DFT results

When a 6-atom Cu nanocluster on the CH3-capped Si(111) surface, one CH3 per top Si atom (lowest form found, unreacted with the surface) is calculated with GGA-PBEsol (remark: the same calculation in r2SCAN+rVV10 missed its lab check; includes a change of depth between the clusters; rests on an intact structure that is metastable against reacting with the surface), the energy to split into adsorbed clusters of 3 and 3 atoms is -2.53 eV.